Computed values

Zr7C2N5 in P-1, S_N defect (site 1 of 3), 1 of 10 replaced
functional: DFT-LDA
DOS within ~0.4 eV of EF: 0.305 states/eV per atom